First-principles data

crystal  space group  case  theory  remark  result
amorphous Al2O3 with 7.2 OH per nm²  -  reaction [C5H7O2]* + Mo(NMe2)4 → NMe2* + [C5H7O2]Mo(NMe2)3* (Mo(NMe2)4 = tetrakis(dimethylamido)molybdenum) at a full inhibitor layer of acetylacetone (enol) (bound by Hacac + OH* → C5H7O2* + H2O; 3.6 per nm²), less one molecule per cell,, 1.11 nm² cell  rev-vdW-DF2//r²SCAN+rVV10  not checked against measurements; one patch of a glass that a learned potential made; the slab has a lower form  reaction energy from the separated reactants to the adsorbed products 0.79 eV
hydroxylated (-111) surface of monoclinic HfO2 with 2.3 terminal and 2.3 bridging OH groups per nm²  -  surface Hf atom (bonded to 6 O, and to O of the adsorbate; 1.8 Å below the adsorbate-free surface's top heavy atom; one of 2 alike) beside reacted CF3COOH (split into C2F3O2 (on Hf) and H (on O)), surface coverage 0.76 nm⁻²  PBEsol ΔSCF on r²SCAN+rVV10 geometries  its lab check passed, but had no case like this; its calibration, in a metal, may not carry over; other products may be lower; less sure for a transition metal in a compound  Hf 4f7/2 core-electron binding energy (CEBE) from the adsorbate-free substrate's vacuum level on a scale anchored to one measured line 21.12 eV
Sb-substituted InGaZnO4 (R3m, 11.1% of the In sublattice, 1.4×10²¹ cm⁻³)  -  Ga/Zn layer-ordered crystal, periodic neutral dopants, pristine r2SCAN cell, no SOC  HSE06 on r²SCAN geometries  not checked against measurements; one dopant per cell can't show mixed charge states  free carriers per dopant in the host bands 0.00
IGZO (InGaZnO4)  P2/m  Ir_Ga, cation-ordered cell, M = 1 μB at charge +3, M = 0 μB at charge +2  DD-r²SCAN  such values missed their lab check  relaxation energy in charge state +3, from the equilibrium geometry of charge state +2 0.82 eV; Huang–Rhys factor S for relaxation in charge state +3 from the geometry of charge state +2 20; effective harmonic phonon energy of the q = +3 potential energy curve in the +3/+2 configuration coordinate diagram 33 meV; relaxation energy in charge state +2, from the equilibrium geometry of charge state +3 0.91 eV; Huang–Rhys factor S for relaxation in charge state +2 from the geometry of charge state +3 23; effective harmonic phonon energy of the q = +2 potential energy curve in the +3/+2 configuration coordinate diagram 34 meV
hydroxylated α-cristobalite SiO2(101) with 4.9 single silanols per nm²  -  reaction O-HfCl3* + HCOOH → O-HfCl2(O2CH)* + HCl (co-reactant's ligand exchange; following O-H* + HfCl4 → O-HfCl3* + HCl; the grafted Hf is bonded to one O and one OH of the surface), A = 1.63 nm² per surface cell  ωB97M-V//r²SCAN+rVV10  r2SCAN+rVV10 missed its lab check on barriers; the saddle may be that of another motion  activation energy with respect to the adsorbed reactant 1.08 eV; ΔE‡ measured from the infinitely separated reactants -0.02 eV; backward barrier from the adsorbed products 0.06 eV; effective energy barrier including the desorption step (largest climb from any state to any later state) 1.16 eV
gas-phase dissociation Sb(vinyl)Cl2 → SbCl2 + C2H3  -  -  ωB97M-V//ωB97X-D3(BJ)  not checked against measurements  bond cleavage energy at 0 K 2.81 eV
free-standing (001) slab of monoclinic (P21/c) ZrO2 with 6 cation layers  -  1 HF adsorbed on each surface per 27 Å² cell  one-shot HSE06 on r²SCAN+rVV10 orbitals and geometries  not checked against measurements; sensitive to the arrangement of H; the k-mesh can miss a band edge  electron affinity E_vac − EC (bulk EC, avg. of both faces) 3.22 eV
gaseous Zr(SiH3)Cl3  -  name: trichloro(silyl)zirconium  ωB97M-V without VV10//ωB97X-D3(BJ)  not checked against measurements  orientationally averaged static electronic polarizability 17.6 Å3
T-phase (P42/nmc) Hf0.5Zr0.5O2 (110) film with 6 layers of metal ions and vacuum on both sides  -  orientation referred to a 3.6 Å × 3.6 Å × 5.2 Å cell, cation planes alternately Hf and Zr, 1 surface O per 26 Å² on each face replaced with 2 F apiece  r²SCAN+rVV10  not checked against measurements  energy of the parent bulk crystal relative to the bulk monoclinic (P21/c) phase 94.9 meV per cation
transition state of the gas-phase ligand exchange Mo(N(CH3)2)4 + BH3 → MoH(N(CH3)2)3 + BH2N(CH3)2  -  step 2 of the 2-step triplet mechanism  ωB97X-D3(BJ)  -  excess of spin-up over spin-down electrons on the first reactant's atoms 1.91
amorphous In-Ga-Zn oxide (In:Ga:Zn = 3:1:1)  -  O atom (bonded to 3 In and 1 Zn at 2.01 to 2.28 Å), defect-free, quenched sample 3  r²SCAN with semicore states  such values missed their lab check; a learned potential made the glass  C_Q(¹⁷O) -2.98 MHz
reaction MoHCp(CO)3(g) → Mo(s) + 5/2 C2H2(g) + 3 CO(g) + 1/2 H2(g)  -  -  RPBE//rev-vdW-DF2  this method missed its lab check, putting depositions too far uphill  reaction energy (electronic) 7.31 eV; Gibbs reaction energy at 200 °C, all gases at 1 bar each 3.26 eV; Gibbs reaction energy at 300 °C, all gases at 1 bar each 2.50 eV; Gibbs reaction energy at 400 °C, all gases at 1 bar each 1.74 eV
amorphous In-Ga-Zn oxide (In:Ga:Zn = 1:1:4)  -  Ga atom (bonded to 4 O; 3.70 Å from the defect) at an O vacancy holding one H (charge +1; as H on metal; the missing O was bonded to 1 In, 1 Ga and 1 Zn; nearest metals In at 1.8 Å, Zn at 2.5 Å, Ga at 2.6 Å, In at 3.2 Å and Zn at 3.4 Å)  r²SCAN  not checked against measurements; a learned potential made the glass; without the cell's charged background, about 0.2 eV higher per unit of positive charge; with the core hole its sign may differ  Ga 1s binding energy shift in the initial-state approximation, relative to the Ga mean in the pristine film 0.38 eV; initial-state Ga 1s core-level binding energy shift relative to the same atom in the defect-free structure -0.02 eV
[B(C6H4O2)(OH)2]- (solvent: water)  -  tetrahedral, singlet, ligand bound by 2 phenolic O; ligand, in any protonation state: catecholate  B3LYP-D4/C-PCM with 12 explicit outer waters  -  mean bond length from B to the ligand's phenolic O 1.524 Å; mean boron–oxygen distance for coordinated OH⁻ 1.444 Å; number of solute–H···OH₂ hydrogen bonds to the outer waters 2; hydrogen-bond number NHB (donor: outer waters, acceptor: solute) 5
wurtzite Al0.67Sc0.33N with Be on 4.17% of the cation sites and O on 4.17% of the anion sites  -  stress-free, one quasi-random Al30Sc16Be2N46O2 cell, single domain  r²SCAN+rVV10  not checked against measurements  piezoelectric coefficient e33 2.62 C/m2; piezoelectric coefficient e31 -0.66 C/m2; piezoelectric coefficient e15 -0.22 C/m2; e31,f piezoelectric coefficient of a substrate-clamped film -2.29 C/m2
an isolated pair of neutral C and La atoms  -  lowest electronic state found, relative to the separate atoms  scalar-relativistic ωB97M-V  not checked against measurements  pair potential V(r) at r = 0.45 Å 932.7 eV; pair potential V(r) at r = 0.5 Å 688.6 eV; pair potential V(r) at r = 0.6 Å 391.8 eV; pair potential V(r) at r = 0.7 Å 236.7 eV; pair potential V(r) at r = 0.8 Å 148.3 eV; pair potential V(r) at r = 0.9 Å 92.53 eV
bare Cu(111)  -  reaction Ru(tmm)(CO)3 → Ru(CO)3* + tmm* (Ru(tmm)(CO)3 = tricarbonyl(trimethylenemethane)ruthenium) at a full inhibitor layer of aniline (bound by aniline → C6H6N* + ½ H2; 5.4 per nm²), less one molecule per cell,, 1.48 nm² cell  r²SCAN+rVV10  not checked against measurements; the top may be a constrained point on the way into the layer  transition-state level, with the zero of energy at the separated reactants 2.13 eV; energy barrier with respect to the adsorbed state 2.60 eV; ΔETS, inhibited minus uninhibited surface, each at its best site 2.66 eV
Si(100)-(2×1):H,OH with one of each on every dimer and all OH along the same edge of the row  -  C atom (in C9H24HfN3; bonded to 3 H and C; one of 3 alike) of the adsorbed product of the step O-H* + Hf(NEtMe)4 → O-Hf(NEtMe)3* + HNEtMe, surface coverage 0.85 nm⁻²  r²SCAN ΔSCF on r²SCAN+rVV10 geometries  its lab check passed, but had no case like this; the product may have lower forms  C 1s core-electron binding energy (CEBE) from the adsorbate-free substrate's vacuum level on a scale anchored to one measured line 289.36 eV
amorphous oxide with a metal composition of In:Ga:Zn = 3:1:2  -  Zn atom (bonded to 4 O; 3.20 Å from the defect) at an O vacancy holding one H (charge +1; as H on metal; the missing O was bonded to 2 In, 1 Ga and 1 Zn; nearest metals Zn at 2.0 Å, In at 2.1 Å, Ga at 2.3 Å, In at 2.5 Å and Zn at 3.2 Å)  r²SCAN  not checked against measurements; a learned potential made the glass; without the cell's charged background, about 0.2 eV higher per unit of positive charge; with the core hole its sign may differ  Zn 1s binding energy shift in the initial-state approximation, relative to the Zn mean in the pristine film -0.05 eV; initial-state Zn 1s core-level binding energy shift relative to the same atom in the defect-free structure 0.15 eV
InP  F-43m  shifted antiphase boundary on (110), after sliding sideways from the ideal structure, repeated every 30 Å  HSE06 on r²SCAN geometries  not checked against measurements; a shift away from the gap comes only from the repetition  calculated band gap reduction 0.117 eV; VBM shift relative to the perfect crystal 0.153 eV; conduction band minimum relative to that of the pristine bulk 0.036 eV
TiSi2  Fddd  free-standing 0.85 nm thick (001) film, with a the shortest axis and c the longest, 4 atomic layers  RPBE on rescaled r²SCAN geometries  not checked against measurements  formation energy per atom relative to the parent bulk crystal at 0 K 0.369 eV per atom; excess energy normalized by the nominal surface area at 0 K 1.77 J m-2
an O vacancy with 2 N in place of 2 O beside it near the interface of amorphous SiO2 on amorphous InGaZnO4  -  1.2 Å into the amorphous InGaZnO4 from interface 2  HSE06  one site in one model; this method missed its lab check  Fermi-contact term A_iso for In-115, atom of highest spin density, q = -1 2792.0 MHz
H at the coincidence interface of Rh(111) with Ti(0001)  -  one solute atom per 1.00 nm², matched at 16:13 surface cells, rotated by 13.9°, Ti strained by 1.6% and 1.6%  PBEsol  not checked against measurements; an idealized interface, with no sites tried inside the Ti  impurity segregation energy at the preferred site with respect to an interstitial position in bulk Rh (negative = exothermic) -0.88 eV
the aqueous cleavage of the Si-C bond of Si(OH)3-CH2CH2SiH3 (a cluster model of SiC or SiCO) by water  -  3 further explicit waters, in pure water, direct path with no adduct  ωB97M-V/C-PCM//B3LYP-D4  this method missed its lab check  free energy of the pre-reaction complex with respect to the isolated reactants at 25 °C 13.4 kJ mol⁻¹; Gibbs energy of the transition state relative to the separated reactants (Si-O forms, Si-C breaks and 4 H transfers, 25 °C) 207.4 kJ/mol; ΔG of the product complex vs. separated reactants (25 °C) -78.6 kJ mol⁻¹